First-principles data

zinc-blende SiGe in F-43m / r2SCAN+SOC (remark: doubtful: it includes the strain energy of another functional's geometry) / energy relative to the R-3m structure: 6.91 meV/atom
trigonal NbWS$_{4}$ in P$\bar{3}$m1, #164 / PBEsol (remark: doubtful) / density of states within about 0.4 eV of the Fermi level: 0.351 states/eV per atom
tetragonal RhCoAl$_{2}$ in P4/mmm, #123 / PBE / lattice constant a: 2.940 Å / lattice constant c: 5.829 Å / density: 7.114 g/cm³ / mean distance to the nearest neighbour: 2.517 Å
tetragonal KNa$_{2}$PS$_{4}$ in I$\bar{4}$2m, #121 / MACE-MPA-0 (machine-learned potential) / shear modulus (Hill average): 9.36 GPa / Young's modulus (Hill average): 24.73 GPa / elastic constant C11: 45.82 GPa / elastic constant C12: 13.03 GPa / elastic constant C13: 16.26 GPa / elastic constant C33: 28.32 GPa
PtNi5 in Pmmm, -2% uniaxial strain along [001] / PET-OMat-S (machine-learned potential) / volume: 11.6 Å³/atom
EuSnN2 in P3m1, -0.8% biaxial strain in the (0001) plane / MACE-MPA-0 (machine-learned potential) / volume: 17.9 Å³/atom
Hf3TiO8 in P-42m, on the lattice of Hf3ZrO8 / GW (G₀W₀@PBE) / calculated smallest direct gap: 5.433 eV
rhombohedral InAlSbAs in R3m, #160 / PET-MAD-S 1.6+D3(BJ) (machine-learned potential) / volume: 28.4 Å³/atom
Be15Zr6Fe8 in Fm-3m / PBE / largest spin moment on one atom: 1.730 μB
orthorhombic TaMo in Cmmm, #65, +0.75% biaxial strain in the (100) plane / PET-OMat-S (machine-learned potential) / volume: 17.0 Å³/atom
WSSe, 2D slab / rSCAN (remark: doubtful) / electron affinity: 4.09 eV
monoclinic HfTiSn$_{2}$S$_{8}$ in C2/m, #12, +3% shear strain between [100] and [010] / GLLB-SC / calculated band gap: 0.89 eV
trigonal NbZr$_{2}$O$_{6}$ in P$\bar{3}$m1, #164, +1.2% biaxial strain in the (0001) plane / PBEsol / energy relative to the unstrained cell: 2.519 meV/atom / mean in-plane stress, positive in tension: 3.145 GPa
rhombohedral ZrNb$_{2}$Mo$_{3}$Co$_{7}$ in R3m, #160 / PBEsol / volume: 12.9 Å³/atom
rhombohedral LiBiTi$_{2}$O$_{6}$ in R3, #146 / MACE-MPA-0 (machine-learned potential) / volume: 11.8 Å³/atom
orthorhombic Bi$_{2}$SiO$_{5}$ in Cmc2$_{1}$, #36 / PBE / volume: 14.5 Å³/atom
Ta3Zr2NbN3 in Cm, +0.5% biaxial strain in the (001) plane / PBEsol / volume: 13.9 Å³/atom
TiVS4 in P-3m1 / LDA / density of states within about 0.2 eV of the Fermi level: 0.591 states/eV per atom / largest spin moment on one atom: 0.000 μB
Ag3CuIn8 in C222, -1.6% uniaxial strain along [100] / PET-OMat-S (machine-learned potential) (remark: doubtful: it relaxed to a cell whose proportions differ from the given one's by over 8%) / energy relative to the unstrained cell: 0.503 meV/atom / uniaxial stress, positive in tension: -0.376 GPa
tetragonal Li$_{2}$SrGa$_{2}$ in I4/mmm, #139 / PET-OMat-S (machine-learned potential) (remark: without LO-TO splitting) / highest zone-center phonon frequency: 330 cm-1
cubic CsSnBr3 in Pm-3m / PET-OMAD-S (machine-learned potential) / volume: 38.1 Å³/atom
orthorhombic HgSnSeTe in Ima2, #46 / PBE / calculated band gap: 0.00 eV
tetragonal In$_{2}$AlAs$_{3}$ in I$\bar{4}$m2, #119, -3% uniaxial strain along [110], other dimensions held / PBEsol / energy relative to the unstrained cell: 6.728 meV/atom / uniaxial stress, positive in tension: -2.734 GPa
tetragonal Ni$_{2}$Si in I4/mmm, #139 / PBE / formation energy: -0.37 eV/atom; vs lab value: Ni2Si (Pnma): formation enthalpy -140.7 kJ/mol, or -0.4861 eV/atom (298 K)
Fe2Ni3 in P-3m1 / PBE / net magnetic moment: 1.42 μB/atom; vs lab value: Fe0.4Ni0.6 (alloy, Fm-3m): saturation moment per atom 1.45 μB
orthorhombic HfTaTi$_{2}$Si$_{4}$ in Pmm2, #25, at 9 GPa / MACE-MPA-0 (machine-learned potential) / volume: 14.7 Å³/atom
rhombohedral CoNiGe$_{4}$ in R$\bar{3}$m, #166, -1% uniaxial strain along [0001] / SevenNet-l3i5 (machine-learned potential) / volume: 14.9 Å³/atom
tetragonal AlBa$_{2}$NbO$_{6}$ in P4/mmm, #123 / HSE06@PBE / calculated band gap: 2.37 eV
PbBi2ZrO6 in R3 / MACE-MPA-0+D3(BJ) (machine-learned potential) / lowest optical phonon at the zone centre (negative if imaginary): 70.74 cm⁻¹
tetragonal Sr$_{3}$Ti$_{2}$SnO$_{9}$ in P4/mmm, #123, -2.4% uniaxial strain along [001], other dimensions held / MACE-MPA-0 (machine-learned potential) / energy relative to the unstrained cell: 7.620 meV/atom / uniaxial stress, positive in tension: -8.320 GPa
Fe4Co3Ni in Cmmm / PBE / longest distance from Ni to its first shell of neighbours: 2.880 Å
TaNbP2 in P-6m2 / PET-OMat-S (machine-learned potential) / formation energy: -0.96 eV/atom